Within r2SCAN+rVV10 shifted to the HSE06 gap, NaLi2IrCl8 (P-1) is found to have a refractive index at 589 nm (at 30° from a) of 1.07, a refractive index at 589 nm (at 46° from b) of 1.65 and a refractive index at 589 nm (at 36° from c) of 1.94.
Y3CBr5 (P-1) was studied in r2SCAN+rVV10 shifted to the HSE06 gap, where its refractive index at 589 nm (at 5° from b) equals 2.01, its refractive index at 589 nm (at 30° from a) equals 2.53 and its refractive index at 589 nm (at 21° from c) equals 3.68.